Q: What does LDA give for N_i^{0} in Hf2Te3 (R-3) (30-atom supercell, Te-rich conditions) (remark: doubtful: it includes the strain energy of another functional's geometry)?
A: The E_form is -1.84 eV.

Q: What does r2SCAN give for the (100) surface of FrAuI2Cl (I4/mmm) (16.2 Å film)?
A: The electron affinity (EA) is 4.97 eV.